Q: What does GGA-PBE give for ordered Ta₀.₅Nb₀.₅C (No. 187) (at the lattice parameters of TaNbN₂)?
A: The avg. NN distance rNN is 2.235 Å and the mean distance between the carbon site and the 6 closest atoms is 2.237 Å.